First-principles data

compound	space group	case	theory	remark	result	experiment
Li<sub>2</sub>PdAl	F-43m, cubic	-	r2SCAN meta-GGA	-	density of states within about 0.2 eV of the Fermi level 0.350 states/eV per atom; mean Fermi velocity 8.937 10⁵ m/s; Drude plasma energy (mean over directions) 7.611 eV; resistivity times mean free path, ρλ (mean over directions) 8.266 10⁻¹⁶ Ω m²	-
Sr<sub>3</sub>InPO<sub>3</sub>	P6<sub>3</sub>/mmc, hexagonal	-	BLYP+D3(BJ)	doubtful: it includes the strain energy of another functional's geometry	formation energy -1.90 eV/atom	-
La2PtZn	Amm2	-	r2SCAN+SOC	-	density of states within about 0.2 eV of the Fermi level 0.857 states/eV per atom; mean Fermi velocity 2.894 10⁵ m/s	-
chalcopyrite silver aluminium sulfide	-	+1.2% equibiaxial strain in (110)	HSE06 hybrid DFT	-	theoretical band gap 3.13 eV	unstrained AgAlS2 (chalcopyrite, I-42d): band gap = 3.13 eV
BaMgGe	F-43m	-	SOGGA	doubtful: it includes the strain energy of another functional's geometry	energy of mixing from Mg2Ge and Ba2Ge in the Fm-3m structure -0.015 meV/atom	-
L12 TaCo<sub>3</sub>	Pm-3m, cubic	+1.5% equibiaxial strain in (001)	PET-MAD-S 1.6 (machine-learned potential)	-	energy relative to the unstrained cell 6.293 meV/atom; mean in-plane stress, positive in tension 5.708 GPa	-
Li<sub>2</sub>PdGa	F-43m, cubic	-	r2SCAN meta-GGA	-	density of states within about 0.2 eV of the Fermi level 0.346 states/eV per atom; mean Fermi velocity 8.985 10⁵ m/s	-
AlIn<sub>3</sub>N<sub>2</sub>PAs	P1, triclinic	-1% uniaxial strain parallel to [001]	PET-MAD-S 1.6 (machine-learned potential)	-	energy relative to the unstrained cell 0.695 meV/atom; uniaxial stress, positive in tension -1.211 GPa	-
Bi<sub>2</sub>Sn<sub>3</sub>Sb<sub>6</sub>	R3m, rhombohedral	-	HSE06 hybrid DFT	-	volume 30.7 Å³/atom	-
magnesium sesquicarbide	C2/m, monoclinic	-	HSE06 hybrid DFT	-	volume 10.8 Å³/atom	-
TiMoCAs	P-6m2, hexagonal	-	GGA-PBEsol	-	bulk modulus 217 GPa	-
ordered W<sub>0.25</sub>Mo<sub>0.75</sub>SeTe	P3m1, trigonal	strained +2.25% in shear between [1-100] and [11-20]	revPBE0+SOC	-	theoretical smallest direct gap 1.139 eV	-